First-principles data

Formula  Symmetry  Case  Method  Remark  Result
amorphous phase of In-Ga-Zn-O with 1:4:1 cation stoichiometry  -  Ga atom (with a share of the trapped electrons; neighbours O at 1.91, 1.93 and 1.97 Å; nearest metal Zn at 2.56 Å; 3.16 Å from the defect) at interstitial H (charge -1; as a hydroxyl; nearest metals Ga at 2.4 Å, Ga at 2.6 Å, Zn at 2.7 Å, Ga at 2.8 Å and In at 3.0 Å)  HSE06 on r2SCAN geometries  such values missed their lab check; a learned potential made the glass; it may ionize in a larger cell; metals trap two of the electrons, and in HSE06 such forms are almost never as stable as charge +1  ⁷¹Ga NMR quadrupolar coupling parameter C_Q -17.5 MHz; electric-field-gradient (EFG) asymmetry η 0.33
reaction NiCp(NO)* → Ni(Cp)* + NO* on Ni-terminated δ-Ni2Si(100) (axes b < a < c) precovered with 3.8 Cl per nm²  -  supercell area of 1.05 nm²  harmonic transition-state theory on rev-vdW-DF2  this method missed its lab check on clean surfaces' barriers; the layer rearranges into a higher form than its reference, and a lower one may exist; an adsorbate's ring lies on the surface, and has nearly left its metal; may be too fast, as any rise to the separated fragments isn't counted  log10 k_f(200 °C) in s⁻¹ 7.6; log10 k_f(300 °C) in s⁻¹ 8.6; log10 k_f(400 °C) in s⁻¹ 9.4
single adsorbed Sb atom on θ-TaN(0001) bearing a full NH layer at the next N positions  -  -  RPBE  the same calculation in r2SCAN+rVV10 missed its lab check on barriers; it may desorb before it hops; an idealized termination  E_a for hopping along the fast-diffusion direction 0.362 eV
rearranged form of bare β-Si3N4(0001), after adsorbing 6.0 HF per nm²  -  removal of one surface atom as SiF4(g), 1.50 nm² cell  RPBE//r2SCAN+rVV10  not checked against measurements; a rebuilt layer, which a real surface needn't reach; an upper bound  energy of removal at the most favourable site found, using surface ligands where any are needed 6.67 eV
ZB gallium monoarsenide  -  Ga-Si pair (Ga_As–Si_As), lowest formation energy configuration for each q  DFT-r2SCAN  the spin is unsure  P_min (q = 0), lowest principal value of the elastic dipole tensor P_ij (P > 0 for expansion) -4.9 eV; second-largest principal component of the elastic dipole tensor for charge state 0 (positive if the defect expands the lattice) 2.0 eV; largest eigenvalue of the defect force-dipole tensor at charge 0 (positive when the defect expands the lattice) 7.4 eV
hydroxylated monoclinic ZrO2(001), with 7.5 bridging OH per nm²  -  N atom (in C6H18N3Zr; bonded to 2 C and Zr; one of 2 alike) of the adsorbed product of the step O-H* + Zr(NMe2)4 → O-Zr(NMe2)3* + HNMe2, coverage 0.93 per nm²  r2SCAN ΔSCF on r2SCAN+rVV10 geometries  not checked against measurements; the product may have lower forms  ΔE_b(N 1s) vs. gas-phase Zr[N(CH3)2]4 (N bonded to 2 C and Zr) -0.49 eV; N 1s core-level shift excluding final-state screening (vs. N coordinated to 2 C and one Zr in Zr(NMe2)4 gas) 0.42 eV; final-state (screening) part of the N 1s shift relative to N bonded to 2 C and Zr in gaseous Zr(NMe2)4 -0.91 eV
alpha-cristobalite SiO2 (101) surface carrying 4.9 × 10¹⁴ single silanols/cm²  -  band of the antisymmetric Si-C stretch of CH3 bonded to Si (mixed with the motion of the slab's own bonds; rock of CH3 bonded to Si; 2 modes per cell) at the reacting site before the step O-SiMe3* + MoO2Cl2 → O-MoO2Cl* + SiMe3Cl (earlier: SiMe3(NMe2) binds at O-H and loses NMe2 as HNMe2), 1.6 nm² surface cell  r2SCAN+rVV10  such values missed their lab check in r2SCAN+rVV10; less sure, as it couples to atoms that were held  lower end of the band's harmonic frequency range 688 cm^-1; maximum harmonic wavenumber among the band's modes 692 cm^-1
pristine GaP(110) surface  -  etch step HCl(g) → Cl (on 1 Ga) + H (on 1 P) (HCl splitting its H-Cl bond, starting over Ga and P), 1.25 nm² supercell  r2SCAN+rVV10  not checked against measurements  adsorption energy of the unreacted molecule (negative = exothermic) -0.36 eV; E(product) − E(separated reactants) -1.40 eV; ΔE of the same dissociation (separated reactants → most stable product found, not necessarily bonded as written) -1.60 eV
amorphous phase of In-Ga-Zn-O with 2:3:1 cation stoichiometry  -  O atom (bonded to 1 In and 2 Ga; 3.29 Å from the defect) at an O vacancy (charge +2; the missing O was bonded to 2 In and 2 Ga; nearest metals Ga at 2.4 Å, In at 2.5 Å, Ga at 2.6 Å, In at 2.9 Å and In at 3.6 Å)  HSE06 on r2SCAN geometries  such values missed their lab check; a learned potential made the glass  ¹⁷O C_Q 6.84 MHz
rutile SnO2(110), hydroxylated with 4.7 terminal OH/nm² and 4.7 bridging OH/nm²  -  reaction O-H* + SnH4 → O-SnH3* + H2 (first ligand exchange), 1.29 nm² supercell  r2SCAN+rVV10  sensitive to the slab's thickness  ZPE correction to the activation barrier, relative to the adsorbed state -0.09 eV; ZPE contribution to the saddle-point energy relative to the separated reactants -0.05 eV; ΔZPE_ads before reaction 0.04 eV; zero-point energy correction to the reaction energy from the separated reactants to the separated products -0.16 eV
molybdenum mononitride (MoN)  Pnma  one Br atom captured by the N monovacancy, Br with 6 Mo and 8 N neighbors, incl. vacancy formation, μ_Br from HBr with H2 released, μ_N from pure N  RPBE on rescaled r2SCAN geometries  not checked against measurements; the defect's cell may have distorted, which slightly raises its energy  solution energy E_sol excluding zero-point energy 6.36 eV; solution energy including r2SCAN zero-point energy 6.39 eV
a-In-Zn-O (cation ratio In:Zn = 1:1)  -  O atom (bonded to 4 In; 2.53 Å from the defect) at interstitial H (charge -1; as H on metal; nearest metals In at 1.9 Å, In at 2.0 Å, In at 2.6 Å, In at 3.2 Å and In at 3.5 Å)  HSE06 on r2SCAN geometries  such values missed their lab check; a learned potential made the glass; usually not the lowest form at this charge; the sign means little, as η is near 1  ¹⁷O C_Q 2.25 MHz